First-principles data

crystal	case	theory	remark	result
Ta(CH3)3Cl2 + Si2H6 → Ta(SiH3)(CH3)3Cl + SiH3Cl (silylation, gas phase)	-	r2SCAN-D4//ωB97X-D3(BJ)	not checked against measurements	H(products) − H(reactants) at 298 K 99.0 kJ/mol
the reaction Mo(CH3)F4* + H* → MoF4* + CH4* on Mo(110)	-	optB88-vdW//rev-vdW-DF2	the same calculation in rev-vdW-DF2 missed its lab check; only an estimate, as no saddle converged	E_act vs. separately adsorbed reactants 1.14 eV
Al(CH3)3 adsorbed on the bare Cu2O(111) surface	associative (non-dissociative) adsorption at 0.81 nm⁻²	ωB97M-V//r2SCAN+rVV10	not checked against measurements; counts from the monomer, though the vapour can be largely dimers; at best metastable, as a reacted form is lower in r2SCAN+rVV10	adsorption energy (negative if bound) -2.63 eV
an isolated pair of neutral Ag and Sn atoms	lowest electronic state found, classical scattering by the repulsive part of the potential, by centre-of-mass energy	scalar-relativistic ωB97M-V	not checked against measurements	MTCS at 100 eV 5.39 Å²; MTCS at 300 eV 3.52 Å²; MTCS at 1000 eV 1.97 Å²; MTCS at 3000 eV 1.08 Å²